Simulation summary

formula  case  functional  remark  packing density with the lowest energy per molecule (out of 3.63, 4.15 and 4.84) [molecules/nm²]
bare Al(111) surface  ordered monolayer of the carboxylic acid C5H10O2 (R-COOH → RCOO* + ½ H2, R = butyl)  rev-vdW-DF2  this kind of calculation missed its lab check  3.63